Calculated properties

| Formula | Space group | System | Method | Remark | Result |
|---|---|---|---|---|---|
| an O vacancy near the interface of SiO2 on the polar faces of 4H-SiC | - | 5.6 Å into the amorphous SiO2 from interface 2, the C face, (000-1), of 4H-SiC against SiO2, total charge 0, reaction: Si-Si + a free H atom → Si• + H-Si, or a bridge of H | LC-ωPBE | one path at one site in one model; not checked against measurements | barrier for the forward reaction 0.16 eV; back-reaction barrier, Eb,rev 1.27 eV; reaction energy -1.11 eV |
| H-covered Ge(110) surface, apart from the reacting sites | - | reaction GeH3SiH3(g) → GeH3* + SiH3* (dissociative adsorption) at two bonded surface atoms (bare Ge and bare Ge), 1.36 nm² surface cell | rev-vdW-DF2//r2SCAN+rVV10 | not checked against measurements | E_ads before reaction (negative = bound) -0.38 eV; ΔE_rxn from the separated reactants to the product, at the most favourable site found -1.57 eV |
| 4H-SiC | P63mc | Mg on Si's site next to a vacancy of C, in its lowest form at each charge | DD-r2SCAN | not checked against measurements | lowest principal value of the defect elastic dipole, q = -1, Fermi energy at the valence-band maximum (expansion positive) -1.2 eV; middle eigenvalue of the elastic dipole tensor, charge state -1, EF at the valence band maximum (positive for lattice expansion) 3.2 eV; most positive principal value of the elastic dipole tensor for charge state -1, Fermi level pinned at the VBM (positive for an expansive defect) 17.8 eV |
| Tb-doped polar orthorhombic Hf0.5Zr0.5O2 (Pca2₁) with Tb on 18.8% of cation sites and charge-compensating vacancies on 4.69% of O sites | - | unstressed, disorder represented by a single Hf13Zr13Tb6O61 quasirandom cell | r2SCAN+rVV10 | the polar phase is strongly distorted; a more distorted form of the stress-free polar phase is lower | Z*(Tb), mean 4.00 e; Z*(Hf), mean 5.15 e; Z*(Zr), mean 5.24 e; Z*(O), mean -2.61 e |
| rutile titanium(IV) oxide | - | Rh_Ti, M_tot = 1 μ_B at q = 0, M_tot = 0 μ_B at q = -1 | HSE06 hybrid DFT | depends on the cell's size; such barriers missed their lab check, and real ones can be far lower | classical electron capture barrier at charge 0 from the configuration coordinate diagram 0.85 eV; Eb (Marcus), electron capture, q = 0 0.83 eV |
| wolfram | Im-3m | tin atoms randomly occupying tungsten lattice sites, concentration of 6.0 per 100 host sites | r2SCAN on PBEsol geometries | - | Fermi-level DOS per atom 0.37 states/(eV atom) |
| amorphous Ga-Zn oxide (Ga:Zn = 1:2) | - | Zn atom (bonded to 4 O at 1.89 to 2.02 Å) (the lower in coupling of 2 such), defect-free, quenched sample 7 | HSE06 on r2SCAN geometries | such values missed their lab check; a learned potential made the glass | ⁶⁷Zn quadrupolar coupling constant C_Q -20.3 MHz |
| NH2/NH-terminated β-Si3N4(0001) (6.0 NH2/nm², 6.0 NH/nm²) | - | etch step (*N)2(*NH)Si(OH) + H2O(g) + NH3(g) → (*N)(*NH)Si(OH)2 + *NH + NH3(g) (H2O breaking the Si-N back bond (to *N), with NH3 as the proton's relay), 1.50 nm² surface cell | r2SCAN+rVV10 | - | change in outward dipole moment per cell after the reaction step and removal of any gaseous product, relative to the surface before the step 0.21 e Å |
| a free-standing (001) film of 6 cation layers cut from monoclinic (P21/c) ZrO2 | - | 2×1 cell, bare, doped with 2 Y for Zr and 1 O vacancy per 54 Å² cell, dopants in the outermost cation layer | r2SCAN on r2SCAN+rVV10 geometries | not checked against measurements | solution energy relative to bixbyite Y2O3 and monoclinic ZrO2 -0.002 eV per Y; change in the vacuum level difference across the slab relative to the undoped slab (surface closer to the dopants minus surface farther away) -1.19 eV |
| hydroxylated (101) face of α-cristobalite (SiO2) bearing 4.9 Q³ silanols per nm² | - | etch step (*O)Si(CH3)3 + HF(g) + H2O(g) → *OH + H2O(g) + SiF(CH3)3(g) (HF breaking the last Si-O back bond, with H2O as the proton's relay), 1.63 nm² surface cell | HSE06-D3(BJ)//r2SCAN+rVV10 with a ωB97M-V cluster correction | not checked against measurements | combined adsorption energy E_ads of both molecules in the pre-reaction complex (negative if favourable) -1.39 eV; E_rxn (non-interacting products minus non-interacting reactants) -0.04 eV; ΔE_rxn from isolated reactants to adsorbed products (before desorption) -1.19 eV; desorption energy E_des of both gas-phase products 1.15 eV |
| diffusion of Ti within the plane of the Σ3 (111)/[1-10] symmetric tilt GB of FCC Cu | - | - | r2SCAN meta-GGA | this method missed its lab check | Em of the substitutional Ti–Cu vacancy pair along [1-10] 0.74 eV; Em of the substitutional Ti–Cu vacancy pair along [11-2] 0.74 eV |
| zinc-blende InP | F-43m | Si on In's site next to a vacancy of In, charge -1, spin 1/2, about C1 symmetry, nucleus: In with 4 P at 2.54 to 2.61 Å, 2.55 Å from the atom with the most spin | PBEsol on HSE06 geometries | the isotropic part lacks core polarization | A_iso(¹¹⁵In) -72.5 MHz; axial hyperfine parameter b for indium-115 (with A∥ = a + 2b) 3.12 MHz |
| Sn at the Σ5 (001) twist grain boundary in fcc Rh | - | substituting for Rh, 2.77 solute atoms per nm² | r2SCAN meta-GGA | - | shortest Sn–Rh interatomic distance 2.77 Å; Bader-analysis charge state of the tin solute (negative = electrons gained) 0.82 e; segregation-induced normal expansion of the grain boundary, relative to the undecorated boundary 0.09 Å |
| hexagonal lanthanum sesquioxide | - | Zr_La-Hf_La associate, charge +1, spin 1/2, about Cs symmetry, nucleus: Zr with 5 O at 2.05 to 2.16 Å, part of the defect and with the most spin | DD-PBE0 on HSE06 geometries | this charge is never the stable one | Voronoi atomic spin population ρ 0.183 electrons |
| amorphous In-Ga mixed oxide with a molar In-to-Ga ratio of 1:2 | - | O atom (bonded to 3 Ga; 3.54 Å from the defect) at an O vacancy (charge +2; the missing O was bonded to 3 Ga; nearest metals Ga at 1.9 Å, Ga at 2.1 Å, Ga at 2.4 Å, Ga at 3.1 Å and In at 3.3 Å) | LAK on r2SCAN geometries | such values missed their lab check; a learned potential made the glass | oxygen-17 quadrupolar coupling C_Q 4.02 MHz |
| gaseous CrMe | - | name: methylchromium | binary-encounter-Bethe (BEB) theory on G0W0 levels//ωB97X-D3(BJ) | not checked against measurements | electron-impact TICS at 8 eV 0.0736 Å²; electron-impact TICS at 10 eV 0.672 Å²; electron-impact TICS at 12 eV 1.42 Å²; electron-impact TICS at 15 eV 2.71 Å²; electron-impact TICS at 20 eV 4.56 Å²; electron-impact TICS at 30 eV 6.86 Å² |
| amorphous In-Ga-Zn-O (In:Ga:Zn = 2:3:1) | - | Ga atom (bonded to 4 O; 3.02 Å from the defect) at interstitial H (charge -1; as a hydroxyl; nearest metals Ga at 2.5 Å, In at 2.7 Å, In at 2.8 Å, In at 3.0 Å and Ga at 3.0 Å) | HSE06 on r2SCAN geometries | such values missed their lab check; a learned potential made the glass; it may ionize in a larger cell; metals trap two of the electrons, and in HSE06 such forms are almost never as stable as charge +1 | ⁷¹Ga quadrupole coupling C_Q (eQV_zz/h) 11.0 MHz |
| zincite (zinc monoxide) | - | Li_Zn-Cu_Zn associate, charge -1, spin 1/2, about Cs symmetry, nucleus: Cu with 4 O at 1.86 to 2.02 Å, part of the defect and with the most spin | DD-PBE0 on HSE06 geometries | transition-metal guests' couplings missed their lab check; much of the isotropic part may be the PAW potential's error; the orbital term is left out, and may be large | ⁶³Cu isotropic hyperfine constant -185 MHz |
| W at the Rh(111)/TiN(001) coincidence interface | - | 1.00 nm² of interface per solute atom, surface cell ratio 16:11, relative rotation 4.3°, residual TiN strain 2.4% / -0.8% | RPBE | the same calculation in r2SCAN missed its lab check; an idealized interface, with no sites tried inside the TiN | change in ideal work of separation per segregant atom, Rice-Wang thermodynamic model, segregant on the TiN fracture surface (negative if embrittling) 6.22 eV |
| bixbyite diindium trioxide | - | Mo_In, charge +2, spin 1/2, on the In site with 6 O at a mean 2.19 Å, about C2 symmetry, nucleus: In with 6 O at 2.11 to 2.29 Å, 3.39 Å from the atom with the most spin, mean of 2 alike | DD-PBE0 on HSE06 geometries | - | ¹¹⁵In nuclear quadrupole coupling constant 129 MHz; Voronoi atomic spin population ρ 0.010 electrons |
| additional H atom in a-W36Si14N50 | - | one model cell, minimum-energy site, neighbouring W (1.86, 1.91 Å) and N (2.45 Å), no ZPE | RPBE on rescaled r2SCAN geometries | not checked against measurements; a site's energy may be too low, if the glass itself settled; a learned potential made the glass | dissolution energy per atom from gaseous H2 at the most stable site -0.58 eV |
| elemental ruthenium | P63/mmc | pair of substitutional copper (replacing ruthenium) and interstitial boron atoms, supercell size: 96 sites | PBEsol on rescaled r2SCAN geometries | not checked against measurements; only an order of magnitude, with no vibrational entropy | log₁₀ K_pair at 100 °C (dilute-limit equilibrium ratio of pair concentration to the product of isolated-solute concentrations, all per host atom) 4.1; log₁₀ K_pair at 400 °C (dilute-limit equilibrium ratio of pair concentration to the product of isolated-solute concentrations, all per host atom) 2.7 |
| o-hafnium(IV) oxide | Pca21 | In_Hf, charge -2, spin 1/2, about C1 symmetry, nucleus: In with 5 O at 2.15 to 2.41 Å, part of the defect and with the most spin | DD-PBE0 on HSE06 geometries | this charge is never the stable one; the electron may be partly the host's own | ¹¹⁵In nuclear quadrupole coupling constant -111 MHz; Voronoi atomic spin population ρ 0.422 electrons |
| single Mg adatom at an A step (with a square microfacet) of Zn(0001) | - | - | GGA-PBEsol | the same calculation in r2SCAN+rVV10 missed its lab check on barriers | hopping activation energy along the base of the step 0.087 eV; activation energy for hopping down over the step edge, starting at the upper edge 0.034 eV; Ea for step descent by exchange (initial state at the upper step edge) 0.009 eV |
| one niobium atom on free-standing monolayer 1H-WSe2 with a vacancy of one tungsten and three of its selenium neighbours (cut from the upper face) | - | - | rev-vdW-DF2 on r2SCAN+rVV10 geometries | the same calculation in r2SCAN+rVV10 missed its lab check | binding energy at the most stable site, relative to the free atom (positive = bound) 8.79 eV; ΔE_min (ref. adatom on pristine sheet) -6.81 eV |
| amorphous Ga-Zn mixed oxide with a molar Ga-to-Zn ratio of 5:1 | - | Ga atom (bonded to 5 O; to 4 O without the defect; 2.53 Å from the defect) at interstitial H (charge -1; as a hydroxyl; nearest metals Ga at 2.5 Å, Zn at 2.6 Å, Ga at 2.7 Å, Zn at 2.8 Å and Ga at 3.0 Å) | HSE06 on r2SCAN geometries | such values missed their lab check; a learned potential made the glass; metals trap two of the electrons | ⁷¹Ga quadrupole coupling C_Q (eQV_zz/h) 12.0 MHz |
| hydroxylated rutile SnO2 (110) surface (4.7 terminal OH/nm², 4.7 bridging OH/nm²) after Br substitution of 0.8 OH/nm² | - | 1.29 nm² surface cell | r2SCAN+rVV10 | sensitive to the slab's thickness | Bader charge state (average net charge) of newly added Br attached to 1 Sn -0.55 e; mean length of the Br-Sn bonds formed by added Br with Sn coordination number 1 2.587 Å |
| one C atom on free-standing monolayer h-BN with a four-atom hole (one N and its three neighbours) whose 6 rim atoms are replaced by O | - | - | RPBE-D3(0) on r2SCAN+rVV10 geometries | barely checked against measurements; the atom pulls one of the sheet's from its place | binding energy at the most stable site (relative to the free atom, positive if bound) 3.86 eV; ΔE_trap at the deepest site (relative to a pristine-sheet adatom, negative if trapped) -2.83 eV |
| rhenium | P63/mmc | vacancy-mediated scandium diffusion, substituting for Re, as a complex with a vacant Re site | r2SCAN meta-GGA | this method missed its lab check on differences between solutes | intrinsic diffusion activation energy (equilibrium vacancies) 4.36 eV; activation energy of diffusion at a fixed vacancy concentration 1.10 eV |
| Al3O3N glass | - | reaction Al-N + H2 → Al-H + H-N of one molecule with one Al-N bond, at one bond of length 2.04 Å chosen for a low saddle-point energy, nearest neighbours 1 O and 3 N for the attacked Al and 4 Al for the leaving N (at 107°, 110° and 112° relative to the bond) | PBE0-D3(BJ) on r2SCAN+rVV10 geometries | a learned potential made the glass | theoretical zone-center band gap of the bare supercell before adding the molecule 5.61 eV; theoretical HOMO–LUMO gap of the reactant-complex cell at Γ 5.72 eV; theoretical electronic gap of the cell at k = 0 in the transition state (TS) 5.50 eV; theoretical Eg(Γ) of the product cell 5.86 eV |
| α-Al2O3 (0001) (hydroxylated, bridging OH: 15.3 nm⁻²) | - | O atom (in C4H10AlO3; bonded to O and C; accepting an H bond from O) of the adsorbed product of the step O-AlEt2* + O3 → O-AlEt(CH2CH2-OOOH)* (earlier: AlEt3 monomer binds at O-H and loses Et as C2H6), surface concentration Γ = 0.73 nm⁻² | r2SCAN ΔSCF on r2SCAN+rVV10 geometries | not checked against measurements; the product may have lower forms; less sure, as electrons probably drifted into a level that the hole pulls down | ΔBE(O 1s) vs. O bonded to O in O3(g) -3.78 eV; O 1s binding-energy shift due to final-state effects (relative to O bonded to O in O3 gas) -1.96 eV |
| Ge–O bond cleavage in Ge(OH)3-OSiH3 (a cluster model of SiGe oxide) by aqueous OH⁻ | - | microsolvated with 1 extra H2O, 1 mol·L⁻¹ etchant, associative (via adduct) | ωB97M-V/C-PCM//B3LYP-D4 | this method missed its lab check; with so few waters the separated reactants lie too high, so the etchant seems too reactive | relative Gibbs energy of the pre-reactive complex (25 °C, separated reactants as zero) -40.6 kJ/mol; ΔG‡(TS1) relative to separated reactants (Ge–O formation + 2 H transfers, 25 °C) -18.2 kJ/mol; Gibbs energy of the addition intermediate at 25 °C measured from the isolated reactants -70.6 kJ/mol; Gibbs energy at 25 °C of the second transition state, where the germanium–oxygen bond breaks, referenced to infinitely separated reactants -46.0 kJ/mol; ΔG(separated reactants → product complex) at 25 °C -50.9 kJ/mol |